Computed values

| crystal | symmetry | theory | remark | highest phonon wavenumber at q = 0 (without LO–TO splitting) [cm-1] |
|---|---|---|---|---|
| Mn2Pt3 | I4/mmm | r2SCAN | not the ground state; without LO-TO splitting | 251 |